Calculated properties

In<sub>3</sub>AuBa (space group I4mm, tetragonal), neutral In vacancy (5-fold site), 25-atom simulation cell
functional: HSE
density of electronic states g(E) within roughly 0.4 eV on either side of the Fermi level: 0.410 states/eV per atom

TaW3Se6Te2 (space group Pmm2), Ga substituting for W (site 2 of 3), 1 in 6
functional: r²SCAN+rVV10
density of electronic states g(E) within roughly 0.4 eV on either side of the Fermi level: 0.455 states/eV per atom